Computed values

## U2Pt2In [P42/mnm, tetragonal], (1 0 0) slab, 11.1 Å thick film
PBEsol results
remark: doubtful: the cells may differ in a second way, such as a distortion that only some of them made, so their differences needn't come from the stated change
net magnetization: 0.71 μ_B/atom

## WCrB [Immm, orthorhombic], (1 0 0) slab, 9.1 Å thick film
r2SCAN results
N(E) within ~0.2 eV of EF: 0.619 states/eV per atom

## TaW3S7Te [P1, triclinic]
HSE06+D3(BJ) results
remark: doubtful
N(E) within ~0.4 eV of EF: 0.195 states/eV per atom

## Nb4Ru5Co [C2/m, monoclinic]
r2SCAN results
mean separation ⟨d⟩ between niobium and its 8 closest neighbors: 2.680 Å

## MgAu2F8 [C2/m, monoclinic]
r2SCAN+D3(BJ) results
remark: doubtful
CBM effective mass: 1.22 m0

## Ti4CuNiAl6 [P-3m1]
SevenNet-0 (machine-learned potential) results
formation energy from the elements: -0.50 eV atom⁻¹

## Ta2Cr2O11 [R-3m, rhombohedral], H_O (site 3 of 3), substituted fraction x = 1/22
r2SCAN+rVV10 results
remark: doubtful: differences from other cells or methods may come from unequal k-meshes, smearings or other settings
largest local magnetic moment (spin contribution): 0.815 μB

## Y3Sc2In3N8 [Cm], neutral Y-on-In antisite (site 3 of 3), 32-atom cell, from the pure elements
MACE-MPA-0 (machine-learned potential) results
formation energy E_f: -3.99 eV

## Ti6CN2O3 [P-1, triclinic], C_N⁰, periodic cell with 36 atoms
r2SCAN results
average outward movement of the atoms coordinating the defect site: -0.001 Å
maximum host-atom displacement: 0.020 Å

## manganese(II) nitride [P4/mmm, tetragonal], Cu_Mn (5-fold site), substituted fraction x = 1/24
r2SCAN+rVV10 results
N(E) within ~0.4 eV of EF: 0.297 states/eV per atom
spin polarization near the Fermi level: 3.99 %
total magnetic moment per cell: 4.671 μB
largest local magnetic moment (spin contribution): 3.545 μB

## Ca2Pd3Si [R-3m, rhombohedral], Va_Pd⁰, periodic cell with 24 atoms
r2SCAN+SOC results
N(E) within ~0.4 eV of EF: 0.341 states/eV per atom

## Ge3O4 [Pbam], (010) surface, 16.7 Å film
HSE06 results
calculated Eg (direct): 2.600 eV

## ZnHg2Te3 [Cmc21]
MACE-MPA-0+D3(BJ) (machine-learned potential) results
Voigt–Reuss–Hill shear modulus: 14.21 GPa
polycrystalline Young's modulus (Hill): 38.43 GPa
ω_max(Γ) of the simulation cell: 172.3 cm^-1
mixing enthalpy with respect to P63mc ZnTe and P63mc HgTe: 0.575 meV/atom
VRH Poisson's ratio: 0.353
longitudinal sound speed in the polycrystalline material: 2.950 km/s

## TiRhCuSn [F-43m, cubic], Ti_Cu⁰, 32-atom supercell, referenced to the pure elements
vdW-DF2 results
remark: doubtful
formation energy E_f: -0.38 eV

## HfZrCTe [P-3m1, trigonal], (11-20) slab, 8.7 Å thick film
MS1 results
remark: doubtful: it includes the strain energy of another functional's geometry
surface formation energy: 1.63 J/m^2

## Au2CuSn3 [P312, trigonal], Va_Cu⁰, periodic cell with 36 atoms
r2SCAN+SOC results
N(E) within ~0.4 eV of EF: 0.370 states/eV per atom

## WCo3 [I4/mmm, tetragonal], (1 0 0) slab, 5.3 Å thick film
PBEsol results
average distance from each atom to its closest neighbor: 2.448 Å
slab thickness between the outermost nuclei: 3.580 Å
separation of the closest pair of atoms: 2.413 Å

## Al2S2ClBr [Cm], neutral Br vacancy, 36-atom cell
PBEsol+D3 results
calculated energy separation between the highest filled and lowest empty states: 1.204 eV

## Pb3Cd3S5Se [P1, triclinic], Va_S⁰ (site 1 of 5), 24-atom supercell, referenced to the pure elements
r2SCAN+SOC results
remark: doubtful: it includes the strain energy of another functional's geometry
formation energy E_f: 2.44 eV

## Ta4Nb2Mo [Cmmm, orthorhombic]
HSE06 results
mean atomic volume: 18.0 Å³/atom

## YCo2P2 [P4/nmm, tetragonal]
SevenNet-0 (machine-learned potential) results
wavenumber of the lowest-lying optical phonon at the Brillouin zone centre (negative if imaginary): 62.98 cm^-1

## calcium molybdate [I41/amd, tetragonal], Va_Mo⁰, 48-atom supercell, referenced to the pure elements
r2SCAN results
formation energy E_f: 16.60 eV

## UCuGe [P-6m2]
LDA results
formation energy from the elements: 0.04 eV atom⁻¹

## BaCoSe2O8 [R-3, rhombohedral], F_i⁰, 36-atom supercell, referenced to the pure elements
PBEsol results
formation energy E_f: -0.56 eV